thermal MoSi2 ALD cycle MoF5/purge/SiH3N(CH3)2/purge on Si-terminated hex-MoSi2(10-11), doses: 10 Pa for 2 s then 100 Pa for 10 s, with 5 s purges; a mean-field microkinetic model on r2SCAN+rVV10//rev-vdW-DF2 (worse than guessing on published processes) (remark: this model missed its lab check; saturation is unsure, as dense layers rebuild the surface; no growth of MoSi2, with solid Mo2N favoured; that may be false, as this functional puts deposition too far uphill; a gap in growth may be false, as a full layer can jam in the model); net growth per cycle (GPC) of Mo at 400 °C 0.015 atoms/nm²; net growth per cycle (GPC) of Si at 400 °C 0.00 atoms/nm²